First-principles data

According to r²SCAN solubility by mass action in a pair-diffusion simulation, Si:As (22 nm, 6×10²⁰ cm⁻³) on Si:B (3×10¹⁸ cm⁻³) annealed for 0.04 s at 1250 °C with 0.5× interstitials has an active dopant concentration at the surface of 17.4 10¹⁹ cm⁻³.

According to r²SCAN solubility by mass action in a pair-diffusion simulation, Si wafer with 1×10¹⁸ atoms/cm³ B in the bulk and 1×10²¹ atoms/cm³ P initially in the top 30 nm after a 1250 °C, 0.0086 s drive-in at 0.48× the interstitial level has an active dopant concentration at the surface of 31.6 10¹⁹ cm⁻³.

According to VASP (r²SCAN) with the Fermi model, 100 nm of Ga-doped Ge (4×10²⁰ cm⁻³) on Sb-doped Ge (1×10¹⁶ cm⁻³) annealed at 780 °C for 0.069 s has an active dopant concentration at the surface of 39.8 10¹⁹ cm⁻³.